{"compound": "gas-phase dissociative electron attachment e⁻ + MeN=CH2 → CH2NCH2⁻ + H", "system": "parent molecule: N-methylmethanimine", "method": "CCSD(T)//ωB97X-D3(BJ)", "remark": "not checked against measurements", "thermochemical reaction threshold ΔE(0 K) [eV]": 3.19}
{"compound": "baddeleyite (zirconium dioxide)", "system": "Zr-site As, charge -2, spin 1/2, about C1 symmetry, nucleus: O with 3 Zr at 2.06 to 2.16 Å, 2.97 Å from the atom with the most spin", "method": "hybrid DFT (HSE06)", "remark": "this charge is never the stable one", "local p-channel spin population (PAW-sphere projection) [electrons]": 0.007}
{"compound": "β-silicon nitride", "system": "N self-interstitial, charge state -3, C_3h symmetry", "method": "RPBE at r2SCAN's lattice", "mean N–Si distance (defect N to 3 Si neighbours) [angstrom]": 1.758}
{"compound": "initially bare amorphous HfO2, after replacing 5.0 O per nm² by S", "system": "reaction O(surface) + H2S(g) → S(surface) + H2O(g), 1.20 nm² cell", "method": "RPBE//r2SCAN+rVV10", "remark": "not checked against measurements; a rebuilt layer, which a real surface needn't reach; one patch of a glass that a learned potential made", "mean energy of reaction for building up this coverage from zero [eV]": 0.23, "incremental reaction energy, averaged from 2.5 per nm² up to this coverage [eV]": 0.50}
{"compound": "In-Zn-O in the amorphous phase (In:Zn at. ratio 5:1)", "system": "In atom (bonded to 6 O; 2.58 Å from the defect) at interstitial H (charge -1; as a hydroxyl; nearest metals In at 2.6 Å, In at 2.7 Å, In at 2.8 Å, In at 2.9 Å and In at 2.9 Å)", "method": "HSE06 on r2SCAN geometries", "remark": "such values missed their lab check, which had only other elements; a learned potential made the glass; it may ionize in a larger cell; metals trap two of the electrons, and in HSE06 such forms are almost never as stable as charge +1; includes a lasting rearrangement of the glass", "nuclear quadrupole interaction constant C_Q(¹¹⁵In) [MHz]": -168}
{"compound": "orthorhombic Hf0.25Zr0.75O2 (space group Pbca, antipolar)", "system": "fully relaxed, single Zr24Hf8O64 SQS", "method": "DFT (LDA)", "pseudocubic short-axis length [angstrom]": 4.977, "intermediate axis length of the pseudocubic unit cell [angstrom]": 5.023, "long-axis lattice parameter of the pseudocubic cell [angstrom]": 5.202}
{"compound": "anatase-phase TiO2 in which 4 In and 4 Ta replace Ti atoms in a cell of 8 formula units", "system": "lowest-energy configuration found, relaxed to zero stress, space group P2/c, parent anatase axes with a ≤ b, single domain at 0 K and constant strain", "method": "r2SCAN+rVV10 with PBEsol's Born charges and ε∞", "remark": "this method missed its lab check", "relative permittivity εr in the b direction from the D–E chord between ±1 MV/cm": 12.2, "P(1 MV/cm) − P(0) along b [μC/cm²]": 1.00, "energy-storage density W at E = 1 MV/cm (E ∥ b) [J/cm³]": 0.50}
{"compound": "interstitial H in amorphous Ga-Zn oxide (Ga:Zn = 1:5)", "system": "charge -1, with H bonded to Zn at 1.56 Å, and 2.75 Å from the nearest O", "method": "DFT (r2SCAN)", "remark": "a learned potential made the glass; this method's wavenumbers just missed their lab check", "frequency of the highest harmonic H mode [cm^-1]": 1736, "q_Bader(H) [e]": -0.40}
{"compound": "gas-phase dissociative electron attachment e⁻ + SiBr(OMe)3 → Si(OMe)3 + Br⁻", "method": "PBE0-D3(BJ)//ωB97X-D3(BJ)", "remark": "not checked against measurements", "thermochemical reaction threshold ΔE(0 K) [eV]": 1.08}
{"compound": "[Y(NO3)(H2O)7]²⁺ dissolved in water", "system": "capped square antiprismatic, singlet, ligand bound by 2 O; ligand, in any protonation state: nitrate", "method": "ωB97M-V/SMD//B3LYP-D4 with no outer waters", "IAO partial charge of Y [e]": 1.45, "total IAO charge on coordinated NO3 [e]": -0.68, "IAO group charge averaged over the water ligands [e]": 0.18, "highest IAO charge on any H atom [e]": 0.435}
{"compound": "Al3Sc (scandium trialuminide)", "space_group": "Pm-3m", "system": "vacant Al site", "method": "r2SCAN + dilute-defect thermodynamics", "remark": "this method missed its lab check on diffusion in compounds", "apparent defect formation energy at 300 °C, stoichiometric composition [eV]": 1.27, "effective formation energy at 300 °C with 0.2 at.% excess Al [eV]": 1.69, "effective formation energy at 300 °C with 0.2 at.% excess Sc [eV]": 0.83}
{"compound": "the second transition state in the aqueous cleavage of the Si-Si bond of SiH(OH)-SiH2 in the ring SiH(OH)(SiH2)4 (a cluster model of amorphous silicon) by HF2⁻", "system": "3 further explicit waters, etchant at 1 mol/L, associative path; at this point: Si-Si breaks", "method": "B3LYP-D4/C-PCM", "length of the Si–Si bond to the leaving group [angstrom]": 3.170, "imag. freq. (abs. value) [cm^-1]": 86}
{"compound": "Y3Ge5", "space_group": "Fdd2", "system": "r2SCAN structure, axes a < c < b", "method": "HSE06 + Boltzmann transport with a constant relaxation time", "remark": "the same calculation in r2SCAN missed its lab check on Hall coefficients for a constant mean free path; a component's sign depends on the scattering that is assumed; so anisotropic that a polycrystal's value can lie far from the mean", "ordinary low-field Hall coefficient RH for B ∥ a at 295 K (negative for electrons) [×10⁻¹⁰ m³/C]": 3.46, "ordinary Hall coefficient for B ∥ b and ωcτ ≪ 1 at 295 K (RH < 0 for electrons) [×10⁻¹⁰ m³/C]": 2.73, "low-field ordinary Hall coefficient RH at 295 K for B ∥ c [×10⁻¹⁰ m³/C]": 8.73, "low-field ordinary Hall constant at 295 K, averaged over field directions (positive if hole-like) [×10⁻¹⁰ m³/C]": 4.97}
{"compound": "Cu at the Σ17 (530)[001] STGB in bcc Mo", "system": "1 solute atom per 0.87 nm²", "method": "DFT-PBEsol", "remark": "only its sign in r2SCAN was checked against measurements", "change in Griffith work of interfacial separation per solute atom (Rice-Wang, negative if embrittling), solute at the energetically preferred site on either fracture surface [eV]": -0.82}
{"compound": "ZnInGaO4 (indium gallium zinc oxide)", "space_group": "R3m", "system": "O-site Se, site 3a, local environment Ga: 1, Zn: 3, mean bond length at the site 1.98 Å", "method": "G₀W₀@r2SCAN + r2SCAN relaxation energies", "remark": "a lower state may be missing; the host's gap may be too narrow; not converged with the cell's size; not checked against measurements", "double donor level (+2/+1) above Ev [eV]": 1.44, "donor level (+1/0) above Ev [eV]": 1.20}
{"compound": "Si (silicon)", "system": "vacancy-S pair (Va_Si–S_Si), charge -1, spin 1/2, about Cs symmetry, nucleus: Si with 4 Si at 2.36 to 2.37 Å, 4.06 Å from the atom with the most spin, mean of 2 alike", "method": "PBEsol on HSE06 geometries", "remark": "not a gapped ground state in this method; sensitive to the k-mesh", "Voronoi spin population of the atom [electrons]": 0.010}
{"compound": "aniline adsorbed on fluorinated wurtzite ZnO(10-10), with 11.9 F per nm²", "system": "undissociated, 0.75 molecules/nm²", "method": "r2SCAN+rVV10", "remark": "the surface is metastable, as it has a lower form; a bond of the surface opens", "shortest bond from adsorbate N to surface Zn [angstrom]": 2.03, "closest H···F hydrogen-bonding contact, adsorbate N-H as donor [angstrom]": 2.02, "largest C-N bond length change, adsorbed minus free molecule [angstrom]": 0.060, "largest N-H bond length change, adsorbed minus free molecule [angstrom]": 0.016, "maximum change in C–C bond length upon adsorption [angstrom]": -0.012}
{"compound": "Y2MgGe2", "space_group": "P4/mbm", "system": "r2SCAN structure", "method": "r2SCAN + Boltzmann transport with a constant mean free path", "remark": "this method missed its lab check; the bands' parts of the mean Hall coefficient nearly cancel, so unequal scattering could change even its sign", "Hall carrier density at 295 K from the absolute value of the average Hall coefficient [×10²² cm⁻³]": 1.58, "Hall mobility μH at 295 K per nanometer of mean free path [cm²/Vs]": 1.12}
{"compound": "methylated amorphous SiO2 (a model of SiOCH), with 2.8 Si-CH3 and 1.4 OH per nm²", "system": "reaction O-[C3H9Si]* + Ru(EtCp)(dmpd) → O-Ru(EtCp)* + [C3H9Si]dmpd (Ru(EtCp)(dmpd) = (2,4-dimethylpentadienyl)(ethylcyclopentadienyl)ruthenium) at a full inhibitor layer of (dimethylamino)trimethylsilane (bound by SiMe3(NMe2) + H* → SiC3H9* + C2H7N; 0.7 per nm²), 1.45 nm² cell, gas at 10 Pa", "method": "transition-state theory on optB88-vdW//r2SCAN+rVV10", "remark": "not checked against measurements; one patch of a glass that a learned potential made; the slab may have a lower form; with estimated vibrations", "log10(r_net / s⁻¹) per site at 150 °C, competing reactions neglected": -28.5, "log10(r_net / s⁻¹) per site at 250 °C, competing reactions neglected": -23.4, "log10(r_net / s⁻¹) per site at 350 °C, competing reactions neglected": -19.8}
{"compound": "gaseous GeH3(OiPr)", "system": "name: isopropoxygermane", "method": "ωB97M-V without VV10//ωB97X-D3(BJ)", "remark": "not checked against measurements", "α_iso (static, electronic) [Å^3]": 11.1}
{"compound": "the first transition state in the aqueous cleavage of the Ge-Si bond of Ge(SiH3)(OH)2-SiH3 (a cluster model of SiGe) by water (helped by F⁻)", "system": "3 further explicit waters, etchant at 1 mol/L, associative path; at this point: Ge-O forms and 3 H transfers", "method": "B3LYP-D4/C-PCM", "Ge(central)–Si(leaving) bond length [angstrom]": 2.399, "imag. freq. (abs. value) [cm^-1]": 843, "incipient Ge–O bond length [angstrom]": 2.782, "angle between the forming bond and the leaving-group bond [°]": 74}
{"compound": "IrAl", "space_group": "Pm-3m", "system": "Al vacancy", "method": "PBEsol + dilute-defect thermodynamics with r2SCAN vibrations", "remark": "the same calculation in r2SCAN missed its lab check on diffusion in compounds; pairs of vacancies form at almost no cost in this crystal", "log₁₀ of the thermal-equilibrium defect concentration per lattice site at 400 °C at exact stoichiometry": -3.1, "log10 of the equilibrium defect concentration per lattice site at 400 °C with 0.2 at.% excess Al": -3.7, "log10 of the equilibrium defect concentration per lattice site at 400 °C with 0.2 at.% excess Ir": -2.4}
{"compound": "aqueous cleavage of the B-N bond of B(OH)2-NHB(NH2)2 (a cluster model of boron nitride) by HF with H3O⁺", "system": "reactants plus 3 explicit H2O, preformed etchant complex conc. 1 M, associative mechanism", "method": "B3LYP-D4/C-PCM", "remark": "this method missed its lab check", "free energy rise between the two structures that determine the ωB97M-V barrier (25 °C) [kJ mol⁻¹]": 47.6}
{"compound": "Ga-Zn-O in the amorphous phase (Ga:Zn at. ratio 5:1)", "system": "O atom (neighbours Ga at 1.84 Å (which has 4 O), Ga at 1.85 Å (3 O), Zn at 2.08 Å (4 O); 2.9 Å from the defect) at an O vacancy (charge +1; the missing O was bonded to 2 Ga and 1 Zn; nearest metals Ga at 1.9 Å, Ga at 2.0 Å, Zn at 2.5 Å, Ga at 3.0 Å and Ga at 3.2 Å)", "method": "DFT (r2SCAN)", "remark": "not checked against measurements; a learned potential made the glass; this form is never the stable one in HSE06", "contact hyperfine parameter for O-17 [MHz]": -80.0, "principal ¹⁷O hyperfine coupling constant of smallest magnitude [MHz]": -60.0, "oxygen-17 principal hyperfine parameter A of intermediate magnitude [MHz]": -60.0, "¹⁷O hyperfine coupling Azz (largest-magnitude principal value) [MHz]": -120}